Fe2IrO9Sr3 (space group C2/m, No. 12) was studied in r²SCAN+U shifted to the HSE06 gap, where its static refractive index n(0) equals 2.68, its clamped-ion dielectric permittivity ε(∞) equals 7.18, its refractive index at 589 nm equals 2.47, its Δn (long-wavelength limit) equals 0.139, its double refraction for 589 nm light equals 0.948 and its direct absorption edge (α = 1 μm⁻¹) equals 1.09 eV.

S2SrZn (space group Pnma, No. 62) was studied in r²SCAN, where its Zn 3d orbital occupancy per atom equals 10, its Zn 3d-band center vs. VBM (occupied states) equals -5.97 eV, its S 3p orbital occupancy per atom equals 5.4 and its S 3p-band center vs. VBM (occupied states) equals -1.71 eV.

Within r²SCAN, Ge3Pd2Sr3 (space group Cmcm, No. 63) is found to have a ρλ product along the least favorable axis of 33.9 ×10⁻¹⁶ Ω m².

Within r²SCAN, IKO3 (space group R3c, No. 161) is found to have an average Bader volume of K of 20.3 Å3, an average Bader volume of I of 15.9 Å3 and an average Bader volume of O of 17.5 Å3.

AlCa3Ga (space group Cmcm, No. 63) was studied in r²SCAN, where its V_zz(Ga) equals -1.23 ×10²¹ V/m², its EFG asymmetry parameter η at the Ga site equals 0.02, its Ga NQCC (absolute value) equals 5.08 MHz, its highest ν_NQR(Ga) equals 2.54 MHz, its V_zz(Al) equals -0.44 ×10²¹ V/m² and its EFG asymmetry parameter η at the Al site equals 0.07.

Au5Zn2 (space group Ibam, No. 72) was studied in r²SCAN, where its Fermi-level DOS including spin-orbit effects equals 0.24 per eV per atom.

Within r²SCAN+rVV10, Cs2HfSe3 (space group Cmcm, No. 63) is found to have a V_zz(Cs) of -5.37 ×10²¹ V/m², an EFG asymmetry parameter η at the Cs site of 0.98, a Cs NQCC (absolute value) of 0.445 MHz, a highest ν_NQR(Cs) of 0.085 MHz, a V_zz(Hf) of 8.41 ×10²¹ V/m² and an EFG asymmetry parameter η at the Hf site of 0.83.

Within r²SCAN, F4PbRb2 (space group Pbam, No. 55) is found to have a valence-band separation E_v1 − E_v2 of 0.00 eV.